With optB88-vdW, we obtain for rutile MgF2 (space group P42/mnm) (remark: doubtful: the differences between the cells may be largely numerical noise or rounding) a lowest optical phonon at the zone centre (negative if imaginary) of 64.49 cm⁻¹. Measurements on Ge2N2O (phase not stated) find a refractive index of 1.8 (film, GeO2 layer nitrided by long ammonia anneal). Calculations on Ge2N2O (space group Cmc21) (-1% uniaxial strain along [010]) with DFT-PBEsol yield a lowest optical phonon at the zone centre (negative if imaginary) of 136.5 cm⁻¹, a mean electronic relative permittivity of 4.114 and a long-wavelength refractive index (mean over directions) of 2.028.